First-principles data

Calculations on tetragonal Zn$_{6}$STe$_{5}$ (space group P$\bar{4}$m2, #115) with PET-MAD-S 1.6 (machine-learned potential) yield a lowest zone-center optical phonon frequency (negative if imaginary) of 39.61 1/cm.